Calculated properties

- Al4BAs3Sb2 in Cm, No. 8, on the lattice of Ga4BAs3Sb2: GGA-PBEsol (remark: without LO-TO splitting) highest phonon wavenumber at q = 0 (without LO–TO splitting) 585 cm⁻¹
- YCo2Ge2 in I4/mmm, No. 139, +1.5% biaxial strain in the (001) plane: r²SCAN (remark: without LO-TO splitting) highest phonon wavenumber at q = 0 (without LO–TO splitting) 293 cm⁻¹
- Fe4GaAlSn2 in Pmmm, No. 47: MACE-MPA-0 (machine-learned potential) (remark: doubtful: it relaxed to a cell whose proportions differ from the given one's by over 8%; without LO-TO splitting) highest phonon wavenumber at q = 0 (without LO–TO splitting) 279 cm⁻¹
- Cd3Zn3S2Te4 in P3m1: r²SCAN (remark: without LO-TO splitting) highest phonon wavenumber at q = 0 (without LO–TO splitting) 313 cm⁻¹